Task: estimate the r2SCAN+rVV10 result for La₂RhS (Cmcm, No. 63).
Answer: single-crystal elastic constant C11 136 GPa, single-crystal elastic constant C12 44.9 GPa, single-crystal elastic constant C13 80.5 GPa, single-crystal elastic constant C22 127 GPa, single-crystal elastic constant C23 59.2 GPa and single-crystal elastic constant C33 117 GPa

Task: estimate the r2SCAN+rVV10 result for Bi₂Se₂IBr (P3m1, No. 156).
Answer: avg. Bader charge (Bi) 1.17 e, avg. Bader charge (Se) -0.67 e, avg. Bader charge (I) -0.44 e and avg. Bader charge (Br) -0.56 e

Task: estimate the r2SCAN+rVV10 result for K2Li3I5 (C2/m).
Answer: E(VB) − E(VB−1) 0.07 eV

Q: What does DFT-r2SCAN give for Mg₂Cu₃P (P6₃/mmc, No. 194)?
A: The interband imaginary permittivity ε″ at 3 eV is 19 and the interband imaginary permittivity ε″ at 5 eV is 6.5.